rev-vdW-DF2 gives the sublimation 1/2 Rh2(C8H10F3N2)4(s) → RhC16F6H20N4(g) (C8H10F3N2 has SMILES CC(C)(C)c1cc(C(F)(F)F)[n-]n1) (molecular crystal in I41/a with Z = 2 in the primitive cell, ordered approximant of a disordered structure) (remark: this method missed its lab check on differences between like compounds; this functional's sublimation energies depend on the pseudopotentials) a ΔE_sub (static, no vibrations) of 354.6 kJ/mol and a Δ_subH at 298 K (approximated by static Δ_subE − 2RT) of 349.6 kJ/mol. rev-vdW-DF2 predicts that solid Al(C8H20N3)Cl2 (C8H20N3 has SMILES CN(C)CC[N-]CCN(C)C) (molecular crystal, P21/c, Z = 4 per primitive cell, hypothetical packing taken from the Ga analogue, ordered model of a disordered structure) (remark: this method missed its lab check on differences between like compounds; this functional's sublimation energies depend on the pseudopotentials) has a ΔE_sub (static, no vibrations) of 104.8 kJ/mol, a Δ_subH at 298 K (approximated by static Δ_subE − 2RT) of 99.9 kJ/mol, a negative of the intermolecular contribution to the lattice energy (−U_inter) of 108.7 kJ/mol and a negative of the intramolecular strain energy in the crystal of -3.8 kJ/mol. r2SCAN-D4//rev-vdW-DF2 gives solid Ta(C9H20N3)(NMe2)4 (C9H20N3 has SMILES CCN=C([N-]C(C)(C)C)N(C)C) (molecular crystal, space group P21/c, 4 formula units per primitive cell) (remark: the same calculation in rev-vdW-DF2 missed its lab check on differences between like compounds) a ΔE_sub (static, no vibrations) of 109.7 kJ/mol, a Δ_subH at 298 K of 107.0 kJ/mol and a D4 dispersion correction to the static sublimation energy of 77.2 kJ/mol. r2SCAN-D4//rev-vdW-DF2 gives solid Pd(C8H5F3NO)2 (C8H5F3NO has SMILES [O-]C(=Cc1ccccn1)C(F)(F)F) (molecular solid, space group: P1̄, formula units per primitive cell: 2) (remark: the same calculation in rev-vdW-DF2 missed its lab check on differences between like compounds) a ΔE_sub (static, no vibrations) of 147.6 kJ/mol, a Δ_subH at 298 K (approximated by static Δ_subE − 2RT) of 142.6 kJ/mol and a D4 dispersion correction to the static sublimation energy of 90.6 kJ/mol. rev-vdW-DF2 gives the transfer of BeCl₂ from the crystal to the gas phase (chain structure, space group Ibam, 2 formula units per primitive cell) (remark: this method missed its lab check on differences between like compounds; this functional's sublimation energies depend on the pseudopotentials) a ΔE_sub (static, no vibrations) of 129.2 kJ/mol and a Δ_subH at 298 K of 126.2 kJ/mol. rev-vdW-DF2 predicts that the sublimation 1/2 Ga2(C4H7O3)2(Me)4(s) → GaC6H13O3(g) (C4H7O3 has SMILES COC(=O)C(C)[O-]) (molecular solid, space group: P21/c, formula units per primitive cell: 2) (remark: this method missed its lab check on differences between like compounds; this functional's sublimation energies depend on the pseudopotentials) has a ΔE_sub (static, no vibrations) of 126.9 kJ/mol and a Δ_subH at 298 K of 119.6 kJ/mol. r2SCAN+rVV10//rev-vdW-DF2 gives solid In2(C4H10N2O2)(Me)4 (C4H10N2O2 has SMILES CN([O-])CCN(C)[O-]) (molecular crystal, space group Pbcn, 4 formula units per primitive cell, hypothetical packing copied from the Ga analogue) (remark: the same calculation in rev-vdW-DF2 missed its lab check on differences between like compounds; the real compound may be bridged, and far less volatile) a ΔE_sub (static, no vibrations) of 115.4 kJ/mol and a Δ_subH at 298 K (approximated by static Δ_subE − 2RT) of 110.4 kJ/mol. r2SCAN+rVV10//rev-vdW-DF2 gives solid Ti(C11H19O4)2(NEt2)2 (C11H19O4 has SMILES CC(C)(C)OC(=O)C=C([O-])OC(C)(C)C) (molecular crystal in P1̄ with Z = 4 in the primitive cell, ordered approximant of a disordered structure) (remark: the same calculation in rev-vdW-DF2 missed its lab check on differences between like compounds) a ΔE_sub (static, no vibrations) of 164.4 kJ/mol and a Δ_subH at 298 K (approximated by static Δ_subE − 2RT) of 159.5 kJ/mol.